Calculations on an In atom (bonded to 7 O; 3.87 Å from the defect) at an O vacancy holding one H (charge -1; as H on metal; the missing O was bonded to 2 In and 1 Zn; nearest metals In at 2.0 Å, In at 2.1 Å, Zn at 2.4 Å, Ga at 2.8 Å and Ga at 2.9 Å) in glassy InGaZnO4 with HSE06 on r2SCAN geometries (remark: such values missed their lab check, which had only other elements; a learned potential made the glass; metals trap two of the electrons, and in HSE06 such forms are almost never as stable as charge +1) yield a C_Q(¹¹⁵In) of 280 MHz.